tetragonal lead selenide (PbSe2) (I4/mcm, no. 140), Lu at the Pb position, 1 in 8 by MS0 (remark: doubtful) → ΔE_sub -2.73 eV
(11-20)-oriented rhombohedral InGa2BAs4 surface (R3m, no. 160), 5.9 Å film by r²SCAN → mean nearest-neighbour distance 2.284 Å, extent of the slab's atomic coordinates along the surface normal 4.585 Å, smallest interatomic separation 1.755 Å
Fe3Ni4Ga (I4/mmm), (100) surface, 3.5 Å film by GGA-PBEsol → mean density of states in a window of roughly ±0.2 eV centred on EF 0.891 states/eV per atom, degree of spin polarisation around EF -53.24 %, largest atomic spin magnetic moment 2.980 μB
AgIBr2 (C2/m), (100) surface, 7.4 Å film by r²SCAN → ionization energy 5.91 eV
cubic intermetallic LaAg5 (F-43m, no. 216), neutral La-on-Ag antisite (16-fold site), 24-atom cell, La-rich by r2SCAN+D4 → E_form 0.54 eV
hexagonal intermetallic Sc3Pd2In3 (P-62m, no. 189), Zn at the In position, 1 in 9 by GGA-PBEsol (remark: doubtful: the average over energy may be far from the value at the Fermi level itself, and can even change the other way) → mean density of states in a window of roughly ±0.4 eV centred on EF 0.596 states/eV per atom
hexagonal Al3As2Sb (P6_3mc, no. 186) by GGA-PBEsol → atomic volume 24.9 Å³ per atom
cubic yttrium gallium fluoride (YGaF6) (Fm-3m, no. 225), neutral missing F atom, 32-atom cell by HSE → theoretical widest gap in the density of states around EF 5.043 eV, theoretical HOMO-LUMO energy gap ΔEHL 1.892 eV, net spin magnetization integrated over the cell 1 μB, largest atomic spin magnetic moment 0.159 μB